First-principles data

| Crystal | Space group | Case | Method | Result |
|---|---|---|---|---|
| LaAu4Cd2 | I4/mmm | - | r2SCAN | mean atomic volume 20.8 Å³/atom |
| ZnO | F-43m | neutral Va_O, O-rich conditions | HSE06 | defect formation enthalpy ΔH_f 4.00 eV |
| (10-10)-oriented CaP surface | P-62m | against: water | HSE06, as a correction to r2SCAN+rVV10 | HSE06-calculated ionization energy (IE) 3.32 eV; depth of the HSE06 conduction band minimum below the vacuum level 2.30 eV |
| ilmenite-type ZnGeO3 | R-3 | - | r2SCAN | static k value 14.1 |
| Ni-diopside (CaNiSi2O6) | - | - | HSE06 | computed energy band gap 5.98 eV |
| Rh2Pt3 | I4/mmm | - | r2SCAN | net magnetic moment μ 0.00 μB per atom |
| MoPt5 | Cmmm | - | r2SCAN | mean atomic volume 15.3 Å³/atom |
| LuMgCrS4 | Imma | - | r2SCAN | elongation of the equilibrium crystal shape 1.13; equilibrium morphology flatness 1.01; relative area of the most exposed facet family in the Wulff construction 64 %; surface energy weighted by Wulff facet area fractions 0.622 J/m2; E_f of a 5 nm nanoparticle -1.532 eV atom⁻¹; sphericity (Wulff construction) 0.83 |